Calculated properties

Calculations on hexagonal InPd2Sb [P-6m2] with r2SCAN meta-GGA yield a hyperbolic window width of 0.00 eV and a mean ε2 over 800–2500 nm (interband only, no Drude term) of 23.

Calculations on tetragonal AuPt2Ca3 [P4/mmm] with r2SCAN meta-GGA yield a hyperbolic window width of 0.00 eV and a mean ε2 over 800–2500 nm (interband only, no Drude term) of 26.

With r2SCAN meta-GGA, we obtain for tetragonal PtCo2Zr5 [I4/mcm] a hyperbolic window width of 0.00 eV and a mean ε2 over 800–2500 nm (interband only, no Drude term) of 53.

Calculations on monoclinic Sn4SbAsTe2 [P2/m] with r²SCAN+rVV10 yield a hyperbolic window width of 0.00 eV and a mean ε2 over 800–2500 nm (interband only, no Drude term) of 28.

Calculations on LaSc5In6 [Immm] with r2SCAN meta-GGA yield a hyperbolic window width of 0.00 eV and a mean ε2 over 800–2500 nm (interband only, no Drude term) of 37.

With r2SCAN meta-GGA, we obtain for tetragonal Ga2La4N [I4/mmm] a hyperbolic window width of 0.01 eV and a mean ε2 over 800–2500 nm (interband only, no Drude term) of 29.

With r2SCAN meta-GGA, we obtain for Ba2Pd3Ga4Ge [P-4m2] a hyperbolic window width of 0.00 eV and a mean ε2 over 800–2500 nm (interband only, no Drude term) of 42.

With r2SCAN meta-GGA, we obtain for tetragonal PtRhCaSi2 [I-4m2] a hyperbolic window width of 0.00 eV and a mean ε2 over 800–2500 nm (interband only, no Drude term) of 32.

Calculations on tetragonal Al5ZrY4 [P4/mmm] with r2SCAN meta-GGA yield a hyperbolic window width of 0.00 eV and a mean ε2 over 800–2500 nm (interband only, no Drude term) of 26.

Calculations on trigonal Zn2Rh3Sc [P-3m1] with r2SCAN meta-GGA yield a hyperbolic window width of 0.00 eV and a mean ε2 over 800–2500 nm (interband only, no Drude term) of 30.

With r2SCAN meta-GGA, we obtain for tetragonal GaZnPd2La [I-4m2] a hyperbolic window width of 0.00 eV and a mean ε2 over 800–2500 nm (interband only, no Drude term) of 38.

Calculations on tetragonal Zn4Cu2Y [I4/mmm] with r2SCAN meta-GGA yield a hyperbolic window width of 0.00 eV and a mean ε2 over 800–2500 nm (interband only, no Drude term) of 30.